{"formula": "Bi1 K4 Na2 P1", "sg": "P6̄m2", "case": "on the lattice of K4Na2AsBi", "xc": "PET-MAD-S 1.6 (machine-learned potential)", "bulk modulus [GPa]": 13}
{"formula": "Mo9 Ta2", "sg": "C2/m", "xc": "EAM (force field)", "volume [Å³/atom]": 16}